Computed values

## ZrAl3-type Pd3Tl
r²SCAN results
V/N: 16.5 A^3/atom

## BeSb2 [P-4m2]
r2SCAN+rVV10 results
V/N: 23.4 A^3/atom

## Sr2AgGaI [R3m]
GGA-PBEsol results
ρ(300 K): 45.9 μΩ-cm

## Ba6PdPt [P312]
r²SCAN results
width of the energy window where the principal components of Re ε differ in sign: 0.00 eV
C*_ab: 18
L*: 79
redness (a*): -3
CIELAB yellow-blue coordinate b*: 18
minimum plasma energy over polarizations: 1.86 eV

## YThP2 [R-3m]
r²SCAN results
net spin moment: 0.00 Bohr magnetons per atom

## Mg2SBr2 [P-3m1]
r2SCAN+rVV10 results
V/N: 22.7 A^3/atom

## Cs2AuF [P21/m]
r2SCAN+rVV10 results
net spin moment: 0.00 Bohr magnetons per atom

## Tm2NiPd3Sn2 [Pn-3m]
r²SCAN results
remark: 4f moments left out
net spin moment: 0.00 Bohr magnetons per atom

## Sr4PtSe3 [Pm-3m]
derived from perturbation theory for the dielectric response (r2SCAN) results
greatest of the three principal refractive indices: 2.39
mean Born dynamical charge on Pt: -2.02 e

## Ti3PtN [I4/mcm]
r2SCAN+rVV10 results
net spin moment: 0.00 Bohr magnetons per atom

## Li2SeO4·H2O [P1]
r²SCAN results
E_hull (compound itself excluded from the hull): 15 meV/atom

## K3Sm(BO3)2 [Pnma]
r²SCAN results
theoretical density: 3.58 g cm⁻³
E_hull (compound itself excluded from the hull): -53 meV/atom